{"formula": "MgTe0.375Se0.625", "sg": "No. 186", "case": "random solid solution", "xc": "r2SCAN+rVV10", "cell volume per atom [Å³ per atom]": 28.6}
{"formula": "CuGa2AsSe2", "sg": "I-4m2", "xc": "r2SCAN", "cell volume per atom [Å³ per atom]": 22.1}